Crystal & Method & Minimum atom–atom distance between film and substrate [Å] & Interface dipole potential step ΔV [eV] \\
\hline
Sb(0001) [R-3m]/CaWO$_{4}$(001) [I4$_{1}$/a] & r2SCAN+rVV10 & 3.17 & -0.187 \\
ScSb(100) [Fm-3m]/CuFeO$_{2}$(01-12) [R-3m] & r2SCAN+rVV10 & 2.04 & -0.494 \\
IrSi(010) [Pnma]/LaOF(100) [P4/nmm] & r2SCAN+rVV10 & 1.67 & 2.93 \\
Cu(110) [Fm-3m]/CdS(110) [F-43m] & r2SCAN+rVV10 & 2.23 & -0.336 \\